- RbRa2BiO5 (space group Immm): DFT (r2SCAN) volume 20 Å³/atom
- Sr2ThS4 (space group Pbam): r2SCAN+rVV10 volume 27 Å³/atom